Computed values

At the DFT (r2SCAN) level, O_i in amorphous InGaZnO4 (charge 0, as a peroxide ion, with O bonded to Ga at 1.88 Å, Zn at 1.98 Å, and O bonded to Zn at 2.02 Å, In at 2.45 Å) (remark: a learned potential made the glass) shows a bond distance R_O–O of 1.486 angstrom, a largest harmonic vibrational wavenumber with only the defect atoms free to move of 856 cm^-1 and an average Bader charge of those O atoms of -0.71 e.